Computed values

| compound | case | functional | remark | result |
|---|---|---|---|---|
| otherwise H-covered Ge(110) | reaction GeH3CH3(g) → GeH2CH3* + H* (dissociative adsorption) at two bonded surface atoms (bare Ge and bare Ge), 1.36 nm² cell | HSE06-D3(BJ)//r2SCAN+rVV10 with a ωB97M-V cluster correction | not checked against measurements | adsorption energy before reaction (negative if bound) -0.52 eV; reaction energy (from the separated reactants to the product) -1.84 eV |
| monolayer MoS2, with one top S in 16 missing | etch step SOCl2(g) → Cl (on 3 Mo) + SOCl (near the surface, with no covalent bond to it) (SOCl2 breaking its S-Cl bond), 1.40 nm² slab model | RPBE//r2SCAN+rVV10 | not checked against measurements | adsorption energy before reaction (negative if bound) 0.24 eV |
| dimerized Si₀.₅Ge₀.₅(100)-(2×1) with all dimer atoms singly capped by hydrogen | etch step (*Si)2SiF2 + HF(g) → (*Si)SiF3 + *SiH (HF breaking the Si-Si back bond; once the site has reacted with 1 HF), scission of the 2.35 Å bond at the Si center initially coordinated by F (1.60 Å), F (1.61 Å), Si (2.34 Å) and Si (2.35 Å), 1.22 nm² cell | HSE06-D3(BJ)//r2SCAN+rVV10 | not checked against measurements; one random arrangement of the alloy | adsorption energy before reaction (negative if bound) -0.26 eV; reaction energy (from the separated reactants to the product) -1.08 eV |
| hydroxylated (101) surface of α-cristobalite SiO₂, 4.9 OH nm⁻², all single silanols | reaction O-H* + HfCp(NMe2)3 → O-Hf(C5H5)(NMe2)2* + HNMe2 (first ligand exchange), lateral cell area of 1.63 nm² | r2SCAN+rVV10 | not checked against measurements | adsorption energy before reaction (negative if bound) -1.10 eV; reaction energy (from the separated reactants to the separated products) -1.55 eV; reaction energy (from the separated reactants to the separated products, at the best site found) -1.80 eV; reaction energy (from the separated reactants to the adsorbed products, before desorption) -2.26 eV; desorption energy of the gaseous product 0.71 eV |
| clean Si(001)-2×1 | reaction Si2H6(g) → Si2H5* + H* (dissociative adsorption; Si2H5 goes to the Si atom and H to the As atom) at the two atoms of one dimer (bare Si and bare As), 2.36 nm² cell | r2SCAN+rVV10 | not checked against measurements | adsorption energy before reaction (negative if bound) -0.65 eV |
| Si(110)-H surface | reaction Si2H6(g) + H* → SiH3* + SiH4(g) (exchange with a surface group; the molecule's Si atom gives one of its own H atoms to the leaving group, and takes the surface's) at a surface Si atom, lateral cell area of 1.25 nm² | rev-vdW-DF2//r2SCAN+rVV10 | not checked against measurements | adsorption energy before reaction (negative if bound) -0.24 eV; reaction energy (from the separated reactants to the separated products) -0.22 eV; reaction energy (from the separated reactants to the adsorbed products, before desorption) -0.38 eV; desorption energy of the gaseous product 0.17 eV |
| hydroxyl-covered (0001) face of hexagonal La₂O₃ with an areal density of 10.0 OH nm⁻² | reaction O-H* + AlMe2(OiPr) → O-AlMe(OiPr)* + CH4 (first ligand exchange), lateral cell area of 1.20 nm² | ωB97M-V//r2SCAN+rVV10 | not checked against measurements | adsorption energy before reaction (negative if bound) -2.95 eV; reaction energy (from the separated reactants to the separated products) -3.59 eV; reaction energy (from the separated reactants to the separated products, at the best site found) -3.80 eV; reaction energy (from the separated reactants to the adsorbed products, before desorption) -3.84 eV; desorption energy of the gaseous product 0.25 eV |
| AlN(101̄0) surface with every top-layer Al capped by one NH₂ and every top-layer N capped by one H | reaction N-H* + TiCl4 → N-TiCl3* + HCl (first ligand exchange), lateral cell area of 0.93 nm² | ωB97M-V//r2SCAN+rVV10 | not checked against measurements | adsorption energy before reaction (negative if bound) -1.75 eV |
| NH₂/NH-terminated β-Si₃N₄(101̄0) (4.5 NH₂/nm², 4.5 NH/nm²) | etch step (*N)3Si(NH2) + HF(g) → (*N)3SiF + NH3(g) (HF replacing NH2, with a neighbouring group of the surface as the proton's relay), 1.32 nm² slab model | RPBE//r2SCAN+rVV10 | not checked against measurements | adsorption energy before reaction (negative if bound) -0.51 eV; reaction energy (from the separated reactants to the separated products) -1.19 eV; reaction energy (from the separated reactants to the adsorbed products, before desorption) -1.21 eV; desorption energy of the gaseous product 0.01 eV |
| surface-hydroxylated m-HfO₂(1̄11), θ(terminal OH) = 2.3 nm⁻², θ(bridging OH) = 2.3 nm⁻² | etch step HCl(g) → Cl (on 1 Hf) + H (on 1 O) (HCl splitting its H-Cl bond, starting over Hf and O), A = 1.31 nm² per surface cell | HSE06-D3(BJ)//r2SCAN+rVV10 | not checked against measurements | adsorption energy before reaction (negative if bound) -0.60 eV; reaction energy (from the separated reactants to the product) -1.70 eV |
| clean Ge₀.₈₇₅Sn₀.₁₂₅(001)-(2×1), coherently strained to the Ge lattice constant (−1.9%) | reaction AsH3(g) → AsH2* + H* (dissociative adsorption) at the two atoms of one dimer (bare Ge and bare Ge), lateral cell area of 2.56 nm² | HSE06-D3(BJ)//r2SCAN+rVV10 | not checked against measurements; one random arrangement of the alloy | adsorption energy before reaction (negative if bound) -0.93 eV; reaction energy (from the separated reactants to the product) -1.79 eV |
| H-covered Ge(111) | reaction Cl(g) + H* → HCl(g) (abstraction by a radical) at a surface Ge atom, 1.25 nm² cell | HSE06-D3(BJ)//r2SCAN+rVV10 | not checked against measurements | adsorption energy before reaction (negative if bound) -1.39 eV; reaction energy (from the separated reactants to the separated products) -1.19 eV; reaction energy (from the separated reactants to the adsorbed products, before desorption) -1.49 eV; desorption energy of the gaseous product 0.30 eV |
| clean GaN(0001̄)-(2×2) with Ga adatoms | reaction In(CH3)3(g) → In(CH3)2* + CH3* (dissociative adsorption; In(CH3)2 goes to the N rest atom and CH3 to the Ga adatom) at an adatom and the nearest rest atom (bare Ga and bare N), lateral cell area of 1.05 nm² | rev-vdW-DF2//r2SCAN+rVV10 | not checked against measurements | adsorption energy before reaction (negative if bound) -1.94 eV; reaction energy (from the separated reactants to the product) -3.23 eV |
| otherwise H-covered 4H-SiC(11-20) | reaction H2(g) + Cl* → H* + HCl(g) (exchange with a surface group; the two bonds swap partners) at a surface Si atom, a neighbouring C bears H, 1.07 nm² cell | rev-vdW-DF2//r2SCAN+rVV10 | not checked against measurements | adsorption energy before reaction (negative if bound) -0.06 eV; reaction energy (from the separated reactants to the separated products) 0.96 eV; reaction energy (from the separated reactants to the adsorbed products, before desorption) 0.79 eV; desorption energy of the gaseous product 0.18 eV |
| clean w-ZnO(101̄0) | ligand transfer O* + Hacac → O-H* + acac*, which hands acac to a top Zn atom (originally bonded to 3 O), A = 1.34 nm² per surface cell | rev-vdW-DF2//r2SCAN+rVV10 | not checked against measurements | adsorption energy before reaction (negative if bound) -1.24 eV; reaction energy (from the separated reactants to the product) -1.66 eV; reaction energy (from the separated reactants to the product, in the surface's lowest form found) -2.06 eV |
| hydroxylated α-Al₂O₃(0001) surface (15.3 bridging OH nm⁻²) | reaction O-H* + AlMe2(OiPr) → O-AlMe(OiPr)* + CH4 (first ligand exchange), lateral cell area of 1.37 nm² | RPBE//r2SCAN+rVV10 | not checked against measurements | adsorption energy before reaction (negative if bound) -0.61 eV; reaction energy (from the separated reactants to the separated products) -1.60 eV; reaction energy (from the separated reactants to the separated products, at the best site found) -1.90 eV; reaction energy (from the separated reactants to the adsorbed products, before desorption) -1.53 eV; desorption energy of the gaseous product -0.07 eV |